Calculated properties

[PBEsol] TiN (Fm-3m, cubic), adsorbed atomic Cu on the (100) surface, unreconstructed, with the step along [010], on the vicinal (501) surface with terraces 10.5 Å wide, one Cu per 8.4 Å of step, with Cu in the terrace's middle, bonded to 2 Ti of the terrace: Δz above the unrelaxed top layer of the terrace = 2.14 Å, minimum Cu-Ti distance = 2.61 Å
[PBEsol] Ru (P6₃/mmc, hexagonal), adsorbed atomic I on the (0001) surface, unreconstructed, with the B step (close-packed, with a triangular microfacet), on the vicinal (01-19) surface with terraces 10.5 Å wide on average, between A and B steps in turn, one I per 8.1 Å of step, with I in the terrace's middle, in an hcp hollow, bonded to 3 Ru of the terrace: Δz above the unrelaxed top layer of the terrace = 2.12 Å, minimum I-Ru distance = 2.67 Å
[PBEsol] Ir (Fm-3m, cubic), adsorbed atomic H on the (111) surface, unreconstructed, with the B step (close-packed, with a triangular microfacet), on the vicinal (332) surface with terraces 12.5 Å wide, one H per 8.1 Å of step, with H in the terrace's middle, bonded to 2 Ir of the terrace: Δz above the unrelaxed top layer of the terrace = 1.12 Å, minimum H-Ir distance = 1.80 Å